At the DFT (PBEsol) level, neutral antisite Se on the Ge sublattice (next to 1 S and 2 Se) in a sheet of ordered GeS0.5Se0.5 (32-atom simulation cell, with respect to the elemental phases) (remark: doubtful) shows a formation enthalpy of 1.47 eV.

According to MACE-MPA-0 (machine-learned potential), a neutral O vacancy (site 1 of 6) in Pb3ZrTi2O9 (P4mm) (30-atom cell, from the pure elements) has a formation enthalpy of 5.41 eV.

According to DFT (PBE), a neutral Sn-site vacancy (site 2 of 2) in PbSn4Te5 (I4/mmm, #139) (30-atom simulation cell, with respect to the elemental phases) has a formation enthalpy of 1.48 eV.

According to DFT (LDA), neutral antisite Ga on the As sublattice (site 3 of 3) in ordered In0.75Ga0.25P0.25As0.75 (Pm, #6) (32-atom simulation cell, with respect to the elemental phases) (remark: doubtful: it includes the strain energy of another functional's geometry) has a formation enthalpy of 1.82 eV.

At the PBE+D3(BJ) level, neutral antisite Ge on the Si sublattice (site 3 of 3) in Si5C3Ge2 (Cm, #8) (30-atom simulation cell, with respect to the elemental phases) (remark: doubtful: it includes the strain energy of another functional's geometry) shows a formation enthalpy of 0.75 eV.

According to DFT (PBE), a neutral Ta-site vacancy (site 1 of 2) in ZrTa2C3 (Pmmn, #59) (24-atom simulation cell, with respect to the elemental phases) has a formation enthalpy of 5.67 eV.

At the MACE-MPA-0 (machine-learned potential) level, a neutral W-site vacancy (14-fold site) in Nb2W3 (Fmmm, #69) (in the niobium-rich limit, using a cell of 35 atoms) shows a formation enthalpy of 3.78 eV.

According to DFT (r2SCAN), a neutral O-site vacancy (site 4 of 4) in ordered Mg2Ge0.5Si0.5O4 (P3m1, #156) (28-atom simulation cell, with respect to the elemental phases) has a formation enthalpy of 4.55 eV.

According to DFT (LDA), a neutral O-site vacancy (next to 1 Cd, 1 Mg and 2 Sn) in Mg2CdSnO4 (Pm, #6) (32-atom simulation cell, with respect to the elemental phases) (remark: doubtful: it includes the strain energy of another functional's geometry) has a formation enthalpy of 3.70 eV.

According to DFT (PBE), a neutral O-site vacancy (site 2 of 2) in ordered Ga0.5Al1.5O3 (R3, #146) (40-atom simulation cell, with respect to the elemental phases) has a formation enthalpy of 6.42 eV.

According to MS2, a neutral In-site vacancy in Heusler LiAg2In (32-atom simulation cell, with respect to the elemental phases) (remark: doubtful: it includes the strain energy of another functional's geometry) has a formation enthalpy of 1.87 eV.

According to MACE-MPA-0 (machine-learned potential), a neutral Hf-site vacancy in Hf2N2O (I4/mmm, #139) (25-atom simulation cell, with respect to the elemental phases) has a formation enthalpy of 9.20 eV.

At the DFT (PBE) level, a neutral Ti-site vacancy in C54 TiSi2 (in the silicon-rich limit, using a cell of 36 atoms) shows a formation enthalpy of 2.21 eV.

According to MACE-MPA-0 (machine-learned potential), a neutral Se-site vacancy (site 2 of 2) in NbSe2 (P6_3/mmc, #194) (in the niobium-rich limit, using a cell of 36 atoms) (remark: doubtful: it includes the strain energy of another functional's geometry) has a formation enthalpy of 1.47 eV.

At the DFT (PBEsol) level, a neutral Ge-site vacancy in Ni2ZnGe (Fm-3m, #225) (32-atom simulation cell, with respect to the elemental phases) shows a formation enthalpy of 1.70 eV.

At the rev-vdW-DF2 level, a neutral Mo vacancy (next to 6 Se) in W2Mo2SSe7 (Pm) (24-atom cell, from the pure elements) shows a formation enthalpy of 4.79 eV.

At the DFT (PBE) level, neutral antisite Sn on the Pt sublattice in fluorite-type PtSn2 (Fm-3m, #225) (in the tin-rich limit, using a cell of 24 atoms) (remark: doubtful) shows a formation enthalpy of 1.39 eV.

According to rev-vdW-DF2, a neutral Se-on-S antisite (next to 2 Pd and 1 S) in PtPdSe2S2 (P-1) (24-atom cell, from the pure elements) has a formation enthalpy of 0.23 eV.

According to r2SCAN+D3(BJ), a neutral In vacancy in InGa2P3 (P63mc) (36-atom cell, from the pure elements) (remark: doubtful: it includes the strain energy of another functional's geometry) has a formation enthalpy of 4.07 eV.

At the MACE-MPA-0 (machine-learned potential) level, a neutral Hf-site vacancy (site 2 of 2) in Hf2Zr3TiN6 (P3m1, #156) (48-atom simulation cell, with respect to the elemental phases) shows a formation enthalpy of 2.99 eV.

According to SevenNet-0+D3(BJ) (machine-learned potential), neutral antisite Se on the Mo sublattice (next to 5 S and 1 Se) in ordered W0.5Mo0.5S1.25Se0.75 (Pm, #6) (24-atom simulation cell, with respect to the elemental phases) has a formation enthalpy of 4.18 eV.

According to rev-vdW-DF2, neutral antisite Mo on the Te sublattice (next to 3 Mo) in TiMoS2Te2 (P3m1, #156) (24-atom simulation cell, with respect to the elemental phases) has a formation enthalpy of 4.10 eV.

According to DFT (PBEsol), a neutral N vacancy (site 3 of 6) in ScGa2Al3N6 (Cm) (36-atom cell, from the pure elements) has a formation enthalpy of 5.01 eV.

According to MACE-MPA-0 (machine-learned potential), neutral antisite Si on the Ge sublattice (site 3 of 4) in ordered Ge0.8Si0.2 (C2/m, #12) (in the silicon-rich limit, using a cell of 30 atoms) has a formation enthalpy of 0.04 eV.

At the PBE+D3(BJ) level, a neutral Mg-site vacancy in Mg2NCl (R-3m, #166) (28-atom simulation cell, with respect to the elemental phases) (remark: doubtful: it includes the strain energy of another functional's geometry) shows a formation enthalpy of 5.00 eV.

According to PET-OMat-S (machine-learned potential), a neutral Fe-site vacancy in FeSb3 skutterudite (in the iron-rich limit, using a cell of 32 atoms) has a formation enthalpy of 1.24 eV.

According to BLYP, a neutral Si-site vacancy (next to 1 Mo, 5 Si, 3 Ta and 1 W) in TaWMoSi6 (Fmm2, #42) (27-atom simulation cell, with respect to the elemental phases) (remark: doubtful: it includes the strain energy of another functional's geometry) has a formation enthalpy of 1.36 eV.

At the MACE-MPA-0 (machine-learned potential) level, neutral interstitial O in ordered Mg0.5Zn0.5O (P-4m2, #115) (32-atom simulation cell, with respect to the elemental phases) shows a formation enthalpy of 1.21 eV.

According to TPSS, a neutral Cs-site vacancy in CsAuSe (Cmcm, #63) (24-atom simulation cell, with respect to the elemental phases) (remark: doubtful: it includes the strain energy of another functional's geometry) has a formation enthalpy of 2.56 eV.

At the DFT (PBE) level, a neutral O vacancy in RuO2 (P42/mnm) (24-atom cell, Ru-rich) (remark: doubtful: it includes the strain energy of another functional's geometry) shows a formation enthalpy of 1.99 eV.

At the r2SCAN+D3(BJ) level, a neutral Pt-site vacancy in HfPtS4 (C2/m, #12) (36-atom simulation cell, with respect to the elemental phases) shows a formation enthalpy of 4.80 eV.

According to SevenNet-l3i5 (machine-learned potential), a neutral Br vacancy in PbSbO2Br (I4mm) (25-atom cell, from the pure elements) has a formation enthalpy of 1.68 eV.